Calculated properties

| Formula | Symmetry | Theory | Result |
|---|---|---|---|
| PdRh3 | P-6m2 | LDA | DOS near EF (about ±0.2 eV) 1.768 states/eV per atom; mean magnitude of the group velocity on the Fermi surface 3.112 10⁵ m/s |
| ScAu4 | I4/m | LDA | DOS near EF (about ±0.2 eV) 0.293 states/eV per atom |
| WNb3Si3Ge | Pm | PBEsol | DOS near EF (about ±0.2 eV) 0.485 states/eV per atom; GH 49.50 GPa; E_VRH 136.2 GPa; VRH Poisson's ratio 0.376; polycrystalline longitudinal elastic wave velocity vl 5.507 km s⁻¹; transverse acoustic velocity vT in polycrystalline form 2.455 km s⁻¹ |
| Nb3Zn2In | P4/mmm | r2SCAN-L | DOS near EF (about ±0.2 eV) 0.498 states/eV per atom |